Simulation summary

MgFeSn2O6 (space group P1), at 600 K
functional: r²SCAN+U
ω at 50% κph accumulation: 65 cm⁻¹
ω at 90% κph accumulation: 175 cm⁻¹

Ba6 S1 Se3 Te2 (space group C2/m, #12), T = 600 K
functional: r²SCAN+rVV10
frequency at 50% cumulative lattice thermal conductivity for 100 nm grains: 42 cm⁻¹
frequency at 90% cumulative lattice thermal conductivity for 100 nm grains: 83 cm⁻¹

Ca4 S1 Sb2 (space group I4̄2d, #122), hole transport
functional: r²SCAN + spin-orbit coupling
thermopower S with 1e+18 carriers/cm³ at 900 K: 587 uV/K
thermopower S with 1e+19 carriers/cm³ at 900 K: 392 uV/K
thermopower S with 1e+20 carriers/cm³ at 900 K: 214 uV/K
thermopower S with 1e+21 carriers/cm³ at 900 K: 81 uV/K

scandium(III) sulfide (space group C2/m, #12)
functional: r2SCAN
main Raman peak position: 291 cm⁻¹
percentage contribution of the strongest mode to the total integrated Raman intensity: 41
scattering efficiency of the strongest Raman line: 1000 ×10⁻⁹ per cm per sr
combined scattering efficiency of all Raman-active modes: 2400 ×10⁻⁹ per cm per sr
average ion-clamped dielectric constant: 7.14

AlSiAsS (space group P3m1), at 300 K
functional: r²SCAN+rVV10
frequency at 50% cumulative lattice thermal conductivity for 100 nm grains: 94 cm⁻¹
frequency at 90% cumulative lattice thermal conductivity for 100 nm grains: 165 cm⁻¹

P2 S6 Th1 (space group P4₂/m, #84)
functional: r²SCAN+rVV10
ω_max: 633 cm⁻¹
average phonon frequency: 265 cm⁻¹
Debye temperature from the mean phonon frequency: 509 K
max. phononic bandgap width: 86 cm⁻¹
ZPVE: 49.3 meV/atom
cv at 298 K: 0.390 J/g·K

ZnInGaTeSe3 (space group P1)
functional: r²SCAN+rVV10 and r²SCAN
remark: signs depend on the cell's orientation
piezo coefficient d21: 0.1 pC/N
piezo coefficient d22: 0.4 pC/N
piezo coefficient d23: -0.3 pC/N
piezo coefficient d24: -2.7 pC/N
piezo coefficient d25: -4.2 pC/N
piezo coefficient d26: 0.7 pC/N

BaTm2ZnO5 (space group Pnma), at 600 K
functional: r2SCAN
grain-interior phonon thermal conductivity parallel to a at 100 nm grain size: 2.0 W/m-K
b-axis κph within one 100 nm crystallite: 2.5 W/m-K
c-axis lattice thermal conductivity of a single 100 nm grain: 1.8 W/m-K